Simulation summary

InAlO3 (R3m) | vdW-DF2 | theoretical energy band gap 1.68 eV
In₂Te₅ (diindium pentatelluride) (I4/m) | HSE06@PBE | theoretical energy band gap 1.64 eV
theta-aluminum oxide (C2/m), uniaxial strain ε = +3% along [010] | PBE0@PBE | theoretical energy band gap 6.83 eV; vs measured: unstrained Al2O3 (θ, C2/m): band gap 7.4 eV
α-cesium lead triiodide, at 1 GPa | LDA | theoretical energy band gap 0.83 eV
TiSiO₄ (titanium orthosilicate) (F-43m), fixed ZrSiO₄ cell | GW (G₀W₀@LDA) | theoretical energy band gap 6.16 eV
SnPtS₂Se₂ (P-3m1) | WC | theoretical energy band gap 0.20 eV
WMoGe2Si2 (P4mm), +1% uniaxial strain along [110] | r²SCAN+SOC | theoretical energy band gap 0.00 eV
TiIr₃O₈ (P2/m), uniaxial strain ε = +3% along [001] | PBE | theoretical energy band gap 0.00 eV
Cu2CdSnS4 (I-42m), on the lattice of Cu2CdSnSe4 | PBE | theoretical energy band gap 0.00 eV; vs measured: unstrained Cu2CdSnS4 (tetragonal, I-42m): band gap 1.4 eV
CoNi₃Ge₂Si₂ (Pm), (001) plane strained biaxially by -2.25% | rSCAN | theoretical energy band gap 0.00 eV
NbV2In (Ama2), +1.5% biaxial strain in the (001) plane, other dimensions held | PBE | theoretical energy band gap 0.00 eV
Li5SbO5 (C2/m) | r2SCAN | theoretical energy band gap 3.73 eV